DFT results

We ran scalar-relativistic r2SCAN on an isolated Br⁰–Tl⁰ atom pair (lowest electronic state found) and found that its splitting between the two lowest-energy electron configurations found (R = 0.35 Å) is 0.59 eV, its splitting between the two lowest-energy electron configurations found (R = 0.4 Å) is 0.94 eV, its splitting between the two lowest-energy electron configurations found (R = 0.45 Å) is 0.04 eV, its splitting between the two lowest-energy electron configurations found (R = 0.5 Å) is 0.12 eV, its splitting between the two lowest-energy electron configurations found (R = 0.6 Å) is 0.18 eV and its splitting between the two lowest-energy electron configurations found (R = 0.7 Å) is 0.01 eV.

We ran optB88-vdW on rev-vdW-DF2 geometries on an ordered monolayer of the phosphonic acid C8H19O3P (R-PO(OH)2 → RPO3H* + ½ H2, R = octyl) on pristine Co(0001) (3.17 molecules per nm², 1 per cell) (remark: this kind of calculation missed its lab check; such changes were mostly too negative; noisy by about 0.05 eV) and found that its work function change upon coating is -1.04 eV.

We ran DD-PBE0 on HSE06 geometries on a vacant oxygen site in monoclinic HfO₂ (space group P2₁/c, monoclinic) (charge -1, spin 1/2, on the O site with 4 Hf at a mean 2.20 Å, about C1 symmetry, nucleus: Hf with 6 O at 2.09 to 2.21 Å, 3.26 Å from the atom with the most spin) (remark: hardly checked against measurements for such a metal; the orbital term is left out, and may be large; the isotropic part lacks core polarization) and found that its Hf-177 isotropic HFCC is -16.5 MHz and its ¹⁷⁷Hf dipolar HFC A_dip (A∥ = A_iso + 2A_dip) is 7.49 MHz.

We ran r2SCAN+rVV10 on the hydroxylated (111) surface of MgO bearing 13.1 bridging OH groups per nm², following uptake of 2.2 HF molecules per nm² (0.92 nm² cell) (remark: a rebuilt layer, which a real surface needn't reach; from a provisional projection) and found that its H-O ICOHP (avg.), added H attached to 1 O is -9.25 eV and its mean H-O bond order (ICOBI) for added H bonded to 1 O is 0.80.

When a phosphorus self-interstitial in InP (in its lowest form at each charge) is calculated with DD-r2SCAN, the relaxation volume (charge state -1, electron reservoir at the VBM) is 23.5 Å³, the relaxation volume in charge state -1 with the Fermi level at the conduction band minimum is 9.5 Å³, the minimum dE_f/dε over defect orientations for biaxial tensile strain in the (001) plane, q = -1, E_F at the VBM is -164 meV/%, the biaxial strain coefficient of the defect formation energy ((001) plane, tensile positive), highest value over all orientations, charge state -1, Fermi energy at the valence-band edge is -24 meV/%, the dE_f/dε for uniaxial stress ∥ [110] (ε > 0 in tension, q = -1, E_F = E_VBM, min. over orientations) is -81 meV/% and the maximum strain derivative of the defect formation energy over orientations, uniaxial tension along [110], charge state -1, Fermi level at the VBM is -12 meV/%.

When the reaction CH3CH(CH3)NC(CH3)N* + O* → CH3C(CH3)NC(CH3)N* + OH* on Cu(111) is calculated with harmonic transition-state theory on optB88-vdW//rev-vdW-DF2 (remark: the same calculation in rev-vdW-DF2 missed its lab check on barriers), the log10 of the forward reaction rate per site in s⁻¹ at unit coverages and 200 °C is 3.9, the log10 of the forward reaction rate per site in s⁻¹ at unit coverages and 300 °C is 5.5, the log10 of the forward reaction rate per site in s⁻¹ at unit coverages and 400 °C is 6.6 and the log10(k_rev/s⁻¹) at 300 °C, per site at unit coverages is 2.2.

When Cu substituting for Al at the (211) twin boundary in θ-CuAl2 (most stable site, one antisite atom per 0.74 nm²) is calculated with DFT-r2SCAN, the Cu antisite to nearest Al separation is 2.45 Å, the shortest Cu-Cu bond length at the antisite atom is 2.48 Å, the net Bader charge of the antisite Cu is -0.89 e and the atomic volume of the Cu antisite from Voronoi tessellation is 14.4 Å³.

We ran ωB97M-V//ωB97X-D3(BJ) on the gas-phase dissociation InEt → In + C2H5 (remark: not checked against measurements) and found that its bond dissociation energy D_0 is 1.93 eV.

We ran PBEsol on r2SCAN geometries on Cu migration by the interstitial mechanism in Nb (space group Im-3m) (remark: the same calculation in r2SCAN missed its lab check) and found that its highest saddle-point energy relative to the substitutional solute is 2.70 eV.

When an isolated Ni⁰–W⁰ atom pair (lowest electronic state found, relative to the separate atoms) is calculated with scalar-relativistic ωB97M-V (remark: not checked against measurements), the E_int at R = 0.35 Å is 7390.3 eV, the E_int at R = 0.4 Å is 4973.9 eV, the E_int at R = 0.45 Å is 3464.3 eV, the E_int at R = 0.5 Å is 2480.4 eV, the E_int at R = 0.6 Å is 1326.6 eV and the E_int at R = 0.7 Å is 716.1 eV.

When the conversion of star-type C4* to CCC* by loss of C* on the silicon-terminated (110) face of Mo₃Si (star-C4: three bare carbon atoms around a fourth) is calculated with harmonic transition-state theory on optB88-vdW//rev-vdW-DF2 (remark: the same calculation in rev-vdW-DF2 missed its lab check on barriers; the surface itself rearranges), the log10 k_f(200 °C) in s⁻¹ is 10.2, the log10 k_f(300 °C) in s⁻¹ is 10.7, the log10 k_f(400 °C) in s⁻¹ is 11.1 and the log10(k_rev/s⁻¹) at 300 °C, per site at unit coverages is 7.1.

When the gas-phase reaction AlF(NH₂)₂⁻ → Al(NH₂)₂ + F⁻ is calculated with ωB97M-V//ωB97X-D3(BJ) (remark: not checked against measurements; the ion is at best metastable), the energy of dissociation at 0 K is 3.34 eV.

We ran r2SCAN+rVV10//rev-vdW-DF2 on MoCl₃(ads) on Mo(110) (remark: the same calculation in rev-vdW-DF2 missed its lab check; some starts fell apart, so it may be short-lived) and found that its ΔE_ads (negative for stable adsorption) is -4.88 eV and its ΔE_f (vs. Mo(s), HCl(g), H₂(g)) is -4.19 eV.

When F on O's site in amorphous In-Ga-Zn oxide (In:Ga:Zn = 5:1:6) (at an O site originally bonded to In at 2.03 Å, Zn at 2.05 Å, In at 2.09 Å, Zn at 2.44 Å) is calculated with HSE06 (relaxed in HSE06) (remark: a learned potential made the glass; not checked against measurements; one site in one model; in a larger cell the conduction band may take its electrons), the trap depth E_c − E_t (1+/1-) is -0.91 eV.

When Cu_Pd in a penta-PdSe₂ single layer without substrate is calculated with rev-vdW-DF2, the charge state with the lowest formation energy at midgap E_F is 0.00 e.

When a molybdenum substitutional on tungsten in 2H-WS₂ (space group P6₃/mmc, hexagonal) (2H polytype, at the measured lattice, charge 0, atom: S with 1 Mo at 2.40 Å and 2 W at 2.40 Å, 2.4 Å from the defect) is calculated with HSE06 ΔSCF on r2SCAN geometries (remark: such values missed their lab check, which had only other elements), the ΔE_B(S 2p) relative to the perfect crystal is -0.06 eV.

We ran r2SCAN+rVV10 on an AbA BaB AbA-stacked MoSe₂/WSe₂/MoSe₂ heterotrilayer (sites lettered from the bottom, anions in capitals, strained to a common lattice) (remark: not checked against measurements) and found that its van der Waals gap between the facing atomic planes of layers 1 and 2 from the bottom is 3.260 Å and its van der Waals gap between the facing atomic planes of layers 2 and 3 from the bottom is 3.260 Å.

When gaseous Sn(NH2)4⁻ (doublet, anion of: tetraamidotin) is calculated with ωB97X-D3(BJ), the q_Hirshfeld(Sn) is 0.28 e, the minimum q_Hirshfeld among the NH₂ ligands is -0.33 e, the highest Hirshfeld charge on an NH2 ligand is -0.31 e, the unpaired spin population on tin from Hirshfeld analysis is 0.50, the minimum Hirshfeld spin population on a single amido ligand is 0.02 and the max Hirshfeld ρ_spin (one NH2 ligand) is 0.23.

When polar orthorhombic (Pca21) Hf0.5Zr0.5O2 with Gd on 6.25% of the cation sites and compensating vacancies on 1.56% of the O sites ((111) film at +3% biaxial strain, one quasi-random Hf15Zr15Gd2O63 cell, uniform polarization reversal through the tetragonal structure) is calculated with DFT-r2SCAN (remark: not checked against measurements), the energy barrier for polarization reversal is 15.4 meV per formula unit, the energy difference between the reversed and initial states at fixed dopant positions is 10.0 meV per formula unit and the spontaneous polarization P_s (half the switched charge along c) is 33.1 μC/cm².

When the bond scission of adsorbed BNB that gives BN* and B* on ruthenium (101̄5) is calculated with harmonic transition-state theory on r2SCAN+rVV10//rev-vdW-DF2 (remark: the same calculation in rev-vdW-DF2 missed its lab check on barriers), the log10 k_f(200 °C) in s⁻¹ is 0.0, the log10 k_f(300 °C) in s⁻¹ is 2.3, the log10 k_f(400 °C) in s⁻¹ is 3.9 and the log10(k_rev/s⁻¹) at 300 °C, per site at unit coverages is 0.1.

We ran HSE06 on r2SCAN geometries on an O atom (bonded to 3 In and 1 Zn; 3.91 Å from the defect) at interstitial H (charge -1; as a hydroxyl; nearest metals In at 2.6 Å, In at 2.7 Å, In at 2.8 Å, In at 2.8 Å and Zn at 3.1 Å) in amorphous In-Ga-Zn oxide (In:Ga:Zn = 4:2:3) (remark: such values missed their lab check; a learned potential made the glass; it may ionize in a larger cell; metals trap two of the electrons, and in HSE06 such forms are almost never as stable as charge +1; includes a lasting rearrangement of the glass; the sign means little, as η is near 1) and found that its ¹⁷O QCC (C_Q) is 2.44 MHz.

We ran CCSD(T)//ωB97X-D3(BJ) on the EI fragmentation pathway YS + e⁻ → Y⁺ + S + 2e⁻ (gas phase) (remark: not checked against measurements; a ground state's spin is unsure) and found that its 0 K thermochemical limit for the reaction is 11.37 eV.

We ran harmonic transition-state theory on RPBE//rev-vdW-DF2 on the step in which adsorbed NbI₅ and adsorbed SiH₃ react to give adsorbed NbI₄ and adsorbed SiH₃I on Si-terminated NbSi₂(101̄2) (remark: only an estimate, as no saddle converged) and found that its log10 of the forward reaction rate per site in s⁻¹ at unit coverages and 200 °C is 0.5, its log10 of the forward reaction rate per site in s⁻¹ at unit coverages and 300 °C is 2.6 and its log10 of the forward reaction rate per site in s⁻¹ at unit coverages and 400 °C is 4.1.

We ran DD-PBE0 on substitutional hydrogen on an oxygen site, H_O, in amorphous indium gallium zinc oxide (In:Ga:Zn = 1:4:1) (mean over sites, Fermi level at the conduction band minimum, against ½O2 and ½H2) (remark: a learned potential made the glass; not checked against measurements; some of its traps are shallow in r2SCAN, and may ionise in a larger cell) and found that its formation energy in charge state -1 is 4.24 eV.